Computed values

DD-PBE0 on HSE06 geometries run on c-BN, (C_N + V_B) complex, charge 0, spin 1, about C3v symmetry, nucleus: B with 4 N at 1.53 to 1.58 Å, 1.53 Å from the atom with the most spin, mean of 6 alike (remark: the sign means little, as η is near 1) finished: ¹¹B nuclear quadrupole coupling eQV_zz/h = 0.29 MHz